DFT-LDA predicts that Pd6BC in P312 (remark: doubtful: it includes the strain energy of another functional's geometry) has a mixing energy relative to Pd3B and Pd3C in the P6322 structure of 0.471 meV/atom.